First-principles data

1. amorphous GaZnO_x (Ga/Zn = 1/5), Zn atom (neighbours O at 1.86, 1.90 and 1.99 Å; nearest metal Zn at 2.85 Å; 2.22 Å from the defect) at an O vacancy (charge +2; the missing O was bonded to 1 Ga and 3 Zn; nearest metals Zn at 2.2 Å, Zn at 2.4 Å, Zn at 2.8 Å, Ga at 2.9 Å and Ga at 3.1 Å): HSE06 on r2SCAN geometries (remark: such values missed their lab check; a learned potential made the glass; includes a lasting rearrangement of the glass) quadrupole coupling C_Q of ⁶⁷Zn 49.1 MHz, field-gradient asymmetry η 0.70
2. Ga on Si's site near the interface of Si4O5N2 on Si(001), 1.6 Å into the amorphous Si4O5N2 from interface 2, at a site bonded to 1 N + 3 O, Fermi level at the VBM of Si, against α-Ga and Si: r²SCAN (remark: one site in one model; not checked against measurements) formation energy (charge -1) 3.48 eV
3. inward transport of boron atoms at the (110)-oriented rhodium surface, 1.6 × 10¹⁴ B atoms/cm², from the preferred adsorption site to the preferred site up to 2.15 Å below the surface: BEEF-vdW + harmonic transition-state theory on rescaled rev-vdW-DF2 geometries and vibrations (remark: not checked against measurements) log10 of the rate constant in s⁻¹ (200 °C) 6.9, log10 of the rate constant in s⁻¹ (300 °C) 8.0, log10 of the rate constant in s⁻¹ (400 °C) 8.7
4. clean NiSi(010) (Pnma setting, b the shortest axis), surface Ni atom (bonded to 5 Si, and to F of the adsorbate; 0.3 Å above the adsorbate-free surface's top heavy atom) beside intact adsorbed TaF5, 0.89 nm⁻² coverage: r2SCAN on r2SCAN+rVV10 geometries (remark: the thin slab distorts; the surface is metastable, as it has a lower form; partly dissociated, with a bond stretched by over 18%; at best metastable, as a reacted form is lower) Bader charge of Ni (ground state) -0.27 e, Bader charge of Ni (with the core hole, counting its charge) 0.11 e
5. amorphous GeS2, one HCl molecule: r2SCAN on r2SCAN+rVV10 geometries (remark: not checked against measurements; a learned potential made the glass; for the intact gas, which may also react with the glass; may be too low, as a cell with no path isn't counted; in some cells the top is approximate, as no saddle converged) barrier to permeation (highest point of the easiest path through the glass, relative to the free gas, median over 4 cells) 0.64 eV, barrier to diffusion (highest point of the easiest path through the glass, relative to the lowest site, median over 4 cells) 0.81 eV
6. wurtzite GaN (P63mc), Mn on Ga's site next to a vacancy of N, charge +2, spin 3/2, about Cs symmetry, nucleus: Mn with 3 N at 1.90 to 1.91 Å, part of the defect and with the most spin: DD-PBE0 on HSE06 geometries (remark: not checked against measurements; may be spin-contaminated) quadrupole coupling eQVzz/h of ⁵⁵Mn -83.1 MHz
7. Ga1 P1, Ga-on-P antisite defect, defect charge +1, electron spin 3/2, local symmetry close to Td: HSE06 (remark: the ground state is unsure) net spin on all the Ga atoms 2.03 electrons, net spin on all the P atoms 0.97 electrons
8. Al1 N1, pair made of a Ti atom occupying an Al lattice site and a Ga atom occupying an Al lattice site, charge +1, atom: Ga with 4 N at 1.93 to 1.99 Å, part of the defect: r²SCAN Bader charge of Ga (ground state) 1.60 e
9. 4H-SiC (P63mc), pair made of a Sc atom occupying a Si lattice site and an O atom occupying a C lattice site, most stable geometry for each charge state: HSE06 (remark: not checked against measurements) transition level above the valence band top at a hydrostatic volume change of -1.5% (+1/0) 2.566 eV, transition level above the valence band top at a hydrostatic volume change of +1.5% (+1/0) 2.411 eV, transition level above the valence band top at +2% biaxial strain in the (001) plane (+1/0) 2.230 eV, transition level above the valence band top at -1% strain under uniaxial stress along [100] in the most favourable orientation (+1/0) 2.435 eV, transition level above the valence band top at +1% strain under uniaxial stress along [100] in the most favourable orientation (+1/0) 2.375 eV
10. oxidative addition reaction IrCl3 + Si2H6 → Ir(SiH3)2Cl3 in the gas phase: PW6B95-D3(BJ)//ωB97X-D3(BJ) (remark: the same calculation in ωB97M-V missed its lab check on activation energies; strong spin-orbit coupling is left out) activation enthalpy at 298 K (from separated reactants, triplet path) -122.9 kJ/mol
11. N2 Ta1 Ti1 (I41/amd), Na_i diffusion, ordered alloy: r²SCAN Bader charge of Na (in the lowest state) 0.82 e, magnetic moment of Na (in the lowest state) 0 μB, relaxation volume (in the lowest state) 24.0 Å³, shortest Na-N distance (in the lowest state) 2.22 Å
12. amorphous indium gallium zinc oxide with an atomic ratio of In:Ga:Zn = 5:1:6, O atom (bonded to 2 In and 2 Zn at 2.02 to 2.23 Å), quenched structure 5, no defects: r²SCAN (remark: such values missed their lab check; a learned potential made the glass) quadrupole coupling C_Q of ¹⁷O 2.94 MHz, field-gradient asymmetry η 0.38